cubic Nd₃Os₄Ge₁₃ in #223, (110) facet
functional: r2SCAN meta-GGA
surface energy: 1.2 J/m²

orthorhombic LaLu(BO₃)₂ in #26, (101) facet
functional: r2SCAN meta-GGA
surface energy: 1.0 J/m²

CaNi2Rh3 in P6/mmm, (11-21) surface, no spin
functional: r2SCAN meta-GGA
surface energy: 1.9 J/m²

monoclinic TaSe₃ (tantalum triselenide) in #11, (102̄) facet
functional: r²SCAN+D4
surface energy: 0.2 J/m²

orthorhombic Ag₂ZnSnTe₂S₂ in #42, (010) facet
functional: r²SCAN+rVV10
surface energy: 0.4 J/m²

SbSeBr in Pnma, (102) surface
functional: r²SCAN+D4
surface energy: 0.2 J/m²

rhombohedral Cs₃Sc₈Th₃Se₁₆ in #166, (0001) facet
functional: DFT (PBEsol)
surface energy: 0.3 J/m²

KSbO3-type Bi₃Mn₃O₁₁, (100) facet
functional: r2SCAN meta-GGA
surface energy: 0.8 J/m²

Sc2Th2CN3 in R-3m, (01-12) surface
functional: r2SCAN meta-GGA
surface energy: 0.9 J/m²

cubic ZrRuPo in #216, (111) facet
functional: r2SCAN meta-GGA
remark: may be polar
surface energy: 1.4 J/m²

hexagonal Be₃Rh₂I₁₂ in #177, (202̄1) facet
functional: r2SCAN meta-GGA
surface energy: 0.1 J/m²

Mn₃Al₂Si₃O₁₂ garnet, (100) facet
functional: r2SCAN meta-GGA
remark: may be polar
surface energy: 1.6 J/m²